Relaxed structures from a DFT study of Ni on Au's site at the 1/2⟨110⟩ 60° dislocation in Au (Fm-3m)

They can include metastable forms and reference structures, such as a clean host or a free molecule. Learned potentials proposed many of the starting structures, and made any amorphous part.

The defect in the dipole's cell (Au629Ni), relaxed in PBEsol with the first 417 atoms held:
630
Lattice="43.9403 0 -0.7218 1.2405 28.2963 0.7132 0 0 8.6613" pbc="T T T"
Au 20.598 1.246 -0.286
Au 22.343 3.484 -0.265
Au 42.462 10.467 -0.264
Au 44.093 12.923 -0.321
Au 29.203 5.614 -0.243
Au 34.266 5.583 -0.192
Au 24.117 5.735 -0.234
Au 30.933 7.942 -0.177
Au 25.957 8.037 -0.189
Au 40.888 8.031 -0.162
Au 37.557 10.347 -0.157
Au 39.202 12.779 -0.186
Au 41.219 1.049 -0.068
Au 39.33 5.637 -0.109
Au 35.922 7.942 -0.146
Au 32.637 10.303 -0.128
Au 27.719 10.375 -0.126
Au 42.842 3.41 -0.025
Au 24.541 12.894 -0.036
Au 21.354 15.452 0.074
Au 19.93 20.302 0.224
Au 3.418 10.666 0.269
Au 1.867 8.208 0.388
Au 1.799 15.387 0.369
Au 20.11 27.293 0.397
Au 0.494 5.775 0.713
Au 44.384 24.811 0.692
Au 2.457 1.239 0.805
Au 4.097 3.591 0.917
Au 7.662 1.351 1.085
Au 18.012 1.334 1.193
Au 12.848 1.4 1.218
Au 19.751 3.582 1.217
Au 26.666 5.664 1.198
Au 21.545 5.822 1.233
Au 5.761 5.899 1.224
Au 43.357 8.107 1.224
Au 40.011 10.398 1.245
Au 41.647 12.837 1.196
Au 43.294 15.285 1.17
Au 9.334 3.659 1.262
Au 14.542 3.7 1.284
Au 36.798 5.597 1.295
Au 16.305 5.97 1.303
Au 33.429 7.931 1.283
Au 28.44 7.978 1.257
Au 38.409 7.977 1.301
Au 23.492 8.119 1.263
Au 18.646 8.322 1.307
Au 30.175 10.324 1.317
Au 35.1 10.313 1.308
Au 25.274 10.454 1.323
Au 43.805 1.14 1.448
Au 40.27 3.332 1.357
Au 41.872 5.698 1.374
Au 11.007 5.981 1.366
Au 9.122 8.33 1.445
Au 13.89 8.419 1.369
Au 20.42 10.669 1.357
Au 15.572 10.831 1.417
Au 22.11 13.006 1.426
Au 10.721 10.801 1.496
Au 12.356 13.234 1.533
Au 17.24 13.196 1.471
Au 18.917 15.545 1.533
Au 4.005 22.616 1.545
Au 2.067 27.171 1.468
Au 5.866 10.718 1.619
Au 7.485 13.149 1.627
Au 9.132 15.587 1.625
Au 14.023 15.634 1.564
Au 20.619 17.889 1.6
Au 10.79 18.008 1.618
Au 15.715 18.008 1.606
Au 7.477 20.34 1.625
Au 12.456 20.394 1.639
Au 9.081 22.722 1.625
Au 5.604 24.982 1.56
Au 7.237 27.334 1.633
Au 4.296 8.295 1.67
Au 4.246 15.476 1.737
Au 5.88 17.917 1.686
Au 2.531 20.204 1.712
Au 17.445 20.357 1.665
Au 14.144 22.739 1.703
Au 19.211 22.674 1.725
Au 10.732 25.063 1.705
Au 0.971 10.565 1.813
Au 2.598 13.026 1.765
Au 0.98 17.745 1.847
Au 15.841 25.058 1.786
Au 12.407 27.382 1.825
Au 17.54 27.356 1.858
Au 43.414 27.073 2.108
Au 1.488 3.501 2.22
Au 3.093 5.848 2.314
Au 5.052 1.319 2.366
Au 20.598 1.246 2.601
Au 10.262 1.38 2.627
Au 22.343 3.484 2.622
Au 6.723 3.623 2.591
Au 29.203 5.614 2.644
Au 42.462 10.467 2.623
Au 44.093 12.923 2.566
Au 44.024 20.101 2.555
Au 15.429 1.388 2.66
Au 11.938 3.695 2.737
Au 17.148 3.66 2.698
Au 34.266 5.583 2.695
Au 24.117 5.735 2.653
Au 18.942 5.908 2.709
Au 30.933 7.942 2.711
Au 35.922 7.942 2.741
Au 25.957 8.037 2.698
Au 40.888 8.031 2.725
Au 21.054 8.219 2.725
Au 37.557 10.347 2.73
Au 39.202 12.779 2.701
Au 41.219 1.049 2.819
Au 39.33 5.637 2.779
Au 8.383 5.939 2.796
Au 13.651 5.997 2.784
Au 11.514 8.386 2.846
Au 16.263 8.397 2.781
Au 32.637 10.303 2.759
Au 27.719 10.375 2.761
Au 22.843 10.556 2.78
Au 17.998 10.77 2.828
Au 42.842 3.41 2.863
Au 13.146 10.839 2.897
Au 24.541 12.894 2.851
Au 19.678 13.114 2.891
Au 14.798 13.238 2.943
Au 1.439 22.538 2.922
Au 3.031 24.902 2.941
Au 6.713 8.3 2.967
Au 8.297 10.752 2.992
Au 9.92 13.196 3.019
Au 21.354 15.452 2.961
Au 11.576 15.624 3.033
Au 16.472 15.608 2.99
Au 18.173 17.963 3.049
Au 6.548 22.679 3.028
Au 4.653 27.264 2.984
Au 5.044 13.1 3.134
Au 6.69 15.538 3.118
Au 8.333 17.971 3.086
Au 13.252 18.023 3.052
Au 4.998 20.283 3.091
Au 19.93 20.302 3.111
Au 9.963 20.378 3.069
Au 14.952 20.387 3.098
Au 11.613 22.74 3.112
Au 8.168 25.039 3.072
Au 3.418 10.666 3.156
Au 3.428 17.845 3.199
Au 16.676 22.719 3.165
Au 18.393 25.019 3.232
Au 13.289 25.069 3.204
Au 9.827 27.364 3.191
Au 1.867 8.208 3.275
Au 1.799 15.387 3.256
Au 20.11 27.293 3.284
Au 14.975 27.384 3.3
Au 0.494 5.775 3.6
Au 44.384 24.811 3.579
Au 2.457 1.239 3.692
Au 4.097 3.591 3.804
Au 7.662 1.351 3.972
Au 18.012 1.334 4.08
Au 12.848 1.4 4.105
Au 19.751 3.582 4.104
Au 9.334 3.659 4.149
Au 26.666 5.664 4.085
Au 21.545 5.822 4.12
Au 5.761 5.899 4.111
Au 28.44 7.978 4.144
Au 43.357 8.107 4.111
Au 40.011 10.398 4.132
Au 41.647 12.837 4.083
Au 43.294 15.285 4.057
Au 40.27 3.332 4.244
Au 14.542 3.7 4.171
Au 36.798 5.597 4.182
Au 16.305 5.97 4.191
Au 33.429 7.931 4.17
Au 38.409 7.977 4.188
Au 23.492 8.119 4.15
Au 18.646 8.322 4.194
Au 30.175 10.324 4.204
Au 35.1 10.313 4.195
Au 25.274 10.454 4.21
Au 20.42 10.669 4.245
Au 43.805 1.14 4.335
Au 41.872 5.698 4.261
Au 11.007 5.981 4.253
Au 9.122 8.33 4.332
Au 13.89 8.419 4.257
Au 15.572 10.831 4.304
Au 22.11 13.006 4.313
Au 10.721 10.801 4.383
Au 12.356 13.234 4.42
Au 17.24 13.196 4.358
Au 18.917 15.545 4.42
Au 4.005 22.616 4.433
Au 5.604 24.982 4.447
Au 2.067 27.171 4.355
Au 5.866 10.718 4.506
Au 7.485 13.149 4.514
Au 9.132 15.587 4.512
Au 14.023 15.634 4.451
Au 20.619 17.889 4.487
Au 10.79 18.008 4.505
Au 15.715 18.008 4.493
Au 7.477 20.34 4.512
Au 12.456 20.394 4.526
Au 9.081 22.722 4.512
Au 7.237 27.334 4.52
Au 4.296 8.295 4.557
Au 4.246 15.476 4.624
Au 5.88 17.917 4.573
Au 2.531 20.204 4.599
Au 17.445 20.357 4.552
Au 14.144 22.739 4.59
Au 19.211 22.674 4.612
Au 10.732 25.063 4.592
Au 0.971 10.565 4.7
Au 2.598 13.026 4.652
Au 0.98 17.745 4.734
Au 15.841 25.058 4.673
Au 12.407 27.382 4.712
Au 17.54 27.356 4.746
Au 43.414 27.073 4.996
Au 1.488 3.501 5.107
Au 3.093 5.848 5.201
Au 5.052 1.319 5.253
Au 44.024 20.101 5.442
Au 20.598 1.246 5.488
Au 10.262 1.38 5.514
Au 15.429 1.388 5.547
Au 22.343 3.484 5.51
Au 6.723 3.623 5.478
Au 29.203 5.614 5.531
Au 24.117 5.735 5.54
Au 42.462 10.467 5.51
Au 44.093 12.923 5.453
Au 11.938 3.695 5.624
Au 17.148 3.66 5.586
Au 34.266 5.583 5.582
Au 18.942 5.908 5.596
Au 30.933 7.942 5.598
Au 35.922 7.942 5.628
Au 25.957 8.037 5.586
Au 40.888 8.031 5.612
Au 21.054 8.219 5.612
Au 32.637 10.303 5.647
Au 37.557 10.347 5.617
Au 27.719 10.375 5.648
Au 39.202 12.779 5.588
Au 41.219 1.049 5.706
Au 39.33 5.637 5.666
Au 8.383 5.94 5.683
Au 13.651 5.997 5.671
Au 11.514 8.386 5.733
Au 16.263 8.397 5.668
Au 22.843 10.556 5.667
Au 17.998 10.77 5.715
Au 24.541 12.894 5.738
Au 42.842 3.41 5.75
Au 13.145 10.839 5.784
Au 19.678 13.114 5.778
Au 14.798 13.238 5.83
Au 21.354 15.452 5.848
Au 1.439 22.538 5.809
Au 3.031 24.902 5.828
Au 6.713 8.3 5.855
Au 8.297 10.752 5.879
Au 9.92 13.196 5.906
Au 11.576 15.624 5.92
Au 16.472 15.608 5.877
Au 13.252 18.023 5.939
Au 18.173 17.963 5.936
Au 6.548 22.679 5.916
Au 4.653 27.264 5.871
Au 3.418 10.666 6.043
Au 5.044 13.1 6.021
Au 6.69 15.538 6.005
Au 8.333 17.971 5.973
Au 4.998 20.283 5.978
Au 19.93 20.302 5.998
Au 9.963 20.378 5.956
Au 14.952 20.387 5.985
Au 11.613 22.74 5.999
Au 8.168 25.039 5.959
Au 1.799 15.387 6.143
Au 3.428 17.845 6.086
Au 16.676 22.719 6.052
Au 18.393 25.019 6.119
Au 13.289 25.069 6.091
Au 9.827 27.364 6.078
Au 1.867 8.208 6.162
Au 20.11 27.293 6.171
Au 14.975 27.384 6.187
Au 0.494 5.775 6.487
Au 44.384 24.811 6.466
Au 2.457 1.239 6.579
Au 4.097 3.591 6.692
Au 7.662 1.351 6.859
Au 43.294 15.285 6.944
Au 18.012 1.334 6.968
Au 12.848 1.4 6.992
Au 19.751 3.582 6.991
Au 9.334 3.659 7.037
Au 26.666 5.664 6.973
Au 21.545 5.822 7.007
Au 5.761 5.899 6.998
Au 28.44 7.978 7.031
Au 23.492 8.119 7.038
Au 43.357 8.107 6.999
Au 40.011 10.398 7.019
Au 41.647 12.837 6.971
Au 40.27 3.332 7.131
Au 14.542 3.7 7.058
Au 36.798 5.597 7.069
Au 41.872 5.698 7.149
Au 11.007 5.981 7.14
Au 16.305 5.97 7.078
Au 33.429 7.931 7.057
Au 38.409 7.977 7.075
Au 18.646 8.322 7.081
Au 13.89 8.419 7.144
Au 30.175 10.324 7.091
Au 35.1 10.313 7.083
Au 25.274 10.454 7.098
Au 20.42 10.669 7.131
Au 43.805 1.14 7.223
Au 9.122 8.33 7.219
Au 15.572 10.831 7.191
Au 22.11 13.006 7.2
Au 17.24 13.196 7.245
Au 2.067 27.171 7.242
Au 10.721 10.801 7.27
Au 12.356 13.234 7.307
Au 18.917 15.545 7.307
Au 14.023 15.634 7.338
Au 4.005 22.616 7.32
Au 5.604 24.982 7.334
Au 4.296 8.295 7.444
Au 5.866 10.718 7.393
Au 7.485 13.149 7.402
Au 9.132 15.587 7.399
Au 20.619 17.889 7.374
Au 10.79 18.008 7.392
Au 15.715 18.008 7.38
Au 7.477 20.34 7.399
Au 12.456 20.394 7.413
Au 17.445 20.357 7.439
Au 9.081 22.722 7.399
Au 7.237 27.334 7.407
Au 2.598 13.026 7.539
Au 4.246 15.476 7.511
Au 5.88 17.917 7.461
Au 2.531 20.204 7.486
Au 14.144 22.739 7.477
Au 19.211 22.674 7.499
Au 10.732 25.063 7.479
Au 0.971 10.565 7.586
Au 0.98 17.745 7.621
Au 15.841 25.058 7.56
Au 12.407 27.382 7.599
Au 17.54 27.356 7.633
Au 43.414 27.073 7.883
Au 1.488 3.502 7.994
Au 5.052 1.319 8.14
Au 3.093 5.848 8.088
Au 44.024 20.101 8.33
Au 10.262 1.38 8.401
Au 15.429 1.388 8.434
Au 6.723 3.623 8.365
Au 11.938 3.695 8.511
Au 17.148 3.66 8.472
Au 18.942 5.908 8.483
Au 21.054 8.219 8.499
Au 8.383 5.939 8.569
Au 13.651 5.997 8.558
Au 11.514 8.386 8.62
Au 16.263 8.397 8.555
Au 22.843 10.556 8.554
Au 17.998 10.77 8.602
Au 6.713 8.3 8.741
Au 13.146 10.839 8.671
Au 19.678 13.114 8.665
Au 14.798 13.238 8.717
Au 1.439 22.538 8.695
Au 3.031 24.902 8.715
Au 8.297 10.752 8.766
Au 9.92 13.196 8.793
Au 11.576 15.624 8.807
Au 16.472 15.608 8.764
Au 13.252 18.023 8.826
Au 18.173 17.963 8.823
Au 9.963 20.378 8.843
Au 6.548 22.679 8.802
Au 8.168 25.039 8.846
Au 4.653 27.264 8.757
Au 5.044 13.1 8.908
Au 6.69 15.538 8.892
Au 8.333 17.971 8.86
Au 4.998 20.283 8.865
Au 14.952 20.387 8.872
Au 11.613 22.74 8.886
Au 16.676 22.719 8.939
Au 3.428 17.845 8.973
Au 18.393 25.019 9.006
Au 13.289 25.069 8.977
Au 9.827 27.364 8.965
Au 14.975 27.384 9.074
Au 30.897 0.942 -0.381
Au 25.765 1.041 -0.36
Au 36.041 0.948 -0.28
Au 27.482 3.315 -0.309
Au 32.586 3.255 -0.285
Au 37.706 3.276 -0.156
Au 40.847 15.216 -0.2
Au 42.47 17.648 -0.217
Au 29.424 12.73 -0.065
Au 34.314 12.704 -0.105
Au 35.97 15.122 -0.088
Au 37.593 17.567 -0.058
Au 31.097 15.111 -0.015
Au 26.219 15.23 0.035
Au 32.737 17.534 0.033
Au 39.174 20.029 -0.023
Au 27.901 17.569 0.098
Au 23.052 17.791 0.144
Au 29.625 19.928 0.143
Au 34.385 19.933 0.087
Ni 32.208 22.376 0.149
Au 37.441 22.373 0.121
Au 24.843 20.128 0.2
Au 26.967 22.425 0.214
Au 33.874 24.585 0.186
Au 28.73 24.665 0.224
Au 21.763 22.607 0.271
Au 39.127 24.686 0.311
Au 23.536 24.857 0.302
Au 30.445 26.935 0.261
Au 35.591 26.922 0.286
Au 25.279 27.091 0.323
Au 40.811 26.992 0.541
Au 42.772 22.468 0.581
Au 33.466 0.94 1.09
Au 28.334 0.973 1.065
Au 23.186 1.139 1.118
Au 30.034 3.273 1.135
Au 35.144 3.258 1.211
Au 24.921 3.387 1.151
Au 31.735 5.588 1.218
Au 38.634 0.979 1.277
Au 36.759 12.732 1.305
Au 38.406 15.169 1.305
Au 40.022 17.604 1.318
Au 41.592 20.025 1.278
Au 31.87 12.703 1.362
Au 26.979 12.796 1.392
Au 33.531 15.11 1.394
Au 35.168 17.518 1.436
Au 28.658 15.143 1.455
Au 23.786 15.341 1.499
Au 30.329 17.522 1.513
Au 32.011 20.033 1.527
Au 36.768 19.986 1.493
Au 34.764 22.329 1.549
Au 25.476 17.676 1.568
Au 27.25 20.017 1.62
Au 29.662 22.353 1.59
Au 31.353 24.608 1.61
Au 36.507 24.643 1.644
Au 22.401 20.227 1.661
Au 40.097 22.419 1.674
Au 24.341 22.521 1.692
Au 26.133 24.752 1.706
Au 33.023 26.925 1.7
Au 27.866 26.996 1.731
Au 20.956 24.951 1.774
Au 38.199 26.958 1.819
Au 22.691 27.199 1.808
Au 41.768 24.724 1.985
Au 30.897 0.946 2.506
Au 25.767 1.04 2.529
Au 36.048 0.956 2.606
Au 27.482 3.315 2.578
Au 32.586 3.257 2.602
Au 37.708 3.278 2.73
Au 40.847 15.216 2.687
Au 42.47 17.648 2.67
Au 29.424 12.73 2.822
Au 34.314 12.704 2.781
Au 35.969 15.123 2.799
Au 37.592 17.567 2.831
Au 31.098 15.107 2.872
Au 26.219 15.23 2.922
Au 32.739 17.529 2.913
Au 39.175 20.026 2.865
Au 27.901 17.571 2.985
Au 23.053 17.791 3.031
Au 29.643 19.939 3.027
Au 34.377 19.931 2.975
Au 32.229 22.364 2.999
Au 37.459 22.377 3.002
Au 24.843 20.128 3.089
Au 26.958 22.431 3.096
Au 33.945 24.644 3.08
Au 28.745 24.663 3.102
Au 30.45 26.937 3.145
Au 21.763 22.607 3.159
Au 39.139 24.691 3.197
Au 23.537 24.857 3.189
Au 35.616 26.945 3.172
Au 25.281 27.091 3.211
Au 40.817 26.995 3.427
Au 42.772 22.469 3.469
Au 33.47 0.945 3.978
Au 28.336 0.972 3.953
Au 23.186 1.14 4.005
Au 30.034 3.271 4.023
Au 24.921 3.387 4.037
Au 35.145 3.26 4.099
Au 31.735 5.587 4.105
Au 38.637 0.982 4.165
Au 31.87 12.7 4.249
Au 36.759 12.732 4.192
Au 38.406 15.168 4.192
Au 40.023 17.603 4.205
Au 41.594 20.025 4.165
Au 26.979 12.796 4.279
Au 28.658 15.144 4.342
Au 33.532 15.105 4.281
Au 35.164 17.52 4.324
Au 23.786 15.342 4.386
Au 30.327 17.514 4.399
Au 32.008 19.949 4.449
Au 36.767 19.988 4.379
Au 25.478 17.678 4.455
Au 27.258 20.022 4.504
Au 22.399 20.227 4.548
Au 34.85 22.341 4.453
Au 29.58 22.359 4.502
Au 31.337 24.634 4.525
Au 36.539 24.66 4.536
Au 40.096 22.42 4.562
Au 24.341 22.523 4.579
Au 26.136 24.753 4.594
Au 33.026 26.935 4.588
Au 27.872 26.992 4.618
Au 20.957 24.951 4.662
Au 38.211 26.968 4.708
Au 22.692 27.199 4.694
Au 41.768 24.724 4.873
Au 30.898 0.941 5.395
Au 25.766 1.041 5.415
Au 36.049 0.957 5.495
Au 27.482 3.315 5.466
Au 32.587 3.255 5.49
Au 37.708 3.279 5.618
Au 40.847 15.216 5.575
Au 42.47 17.648 5.557
Au 29.424 12.729 5.709
Au 34.314 12.703 5.669
Au 35.969 15.125 5.686
Au 37.592 17.567 5.716
Au 39.175 20.027 5.75
Au 31.098 15.105 5.759
Au 26.219 15.23 5.809
Au 32.741 17.52 5.813
Au 27.901 17.571 5.872
Au 23.052 17.791 5.918
Au 29.643 19.94 5.921
Au 34.376 19.934 5.863
Au 37.456 22.378 5.903
Au 24.843 20.128 5.972
Au 26.959 22.431 5.993
Au 32.216 22.366 5.953
Au 21.763 22.607 6.045
Au 33.943 24.644 5.951
Au 28.748 24.66 6.005
Au 30.453 26.929 6.043
Au 39.134 24.691 6.087
Au 23.536 24.857 6.077
Au 35.616 26.945 6.062
Au 25.28 27.091 6.097
Au 40.814 26.994 6.316
Au 42.771 22.469 6.355
Au 28.334 0.972 6.838
Au 33.467 0.938 6.867
Au 23.186 1.139 6.891
Au 30.034 3.271 6.909
Au 24.921 3.387 6.924
Au 35.144 3.257 6.986
Au 31.735 5.587 6.992
Au 38.633 0.979 7.053
Au 31.87 12.701 7.136
Au 36.759 12.732 7.078
Au 38.406 15.169 7.079
Au 40.022 17.604 7.092
Au 41.592 20.026 7.053
Au 26.979 12.796 7.166
Au 28.658 15.144 7.229
Au 33.532 15.106 7.17
Au 35.168 17.519 7.212
Au 23.786 15.341 7.273
Au 30.329 17.521 7.284
Au 25.476 17.675 7.342
Au 36.768 19.988 7.264
Au 27.249 20.016 7.388
Au 32.009 20.022 7.372
Au 22.401 20.226 7.435
Au 34.759 22.337 7.356
Au 29.656 22.354 7.41
Au 40.093 22.419 7.449
Au 31.36 24.595 7.446
Au 36.506 24.646 7.427
Au 24.341 22.52 7.466
Au 26.133 24.751 7.481
Au 20.956 24.951 7.549
Au 33.024 26.92 7.479
Au 27.867 26.995 7.502
Au 38.197 26.959 7.597
Au 22.691 27.199 7.581
Au 41.765 24.723 7.76
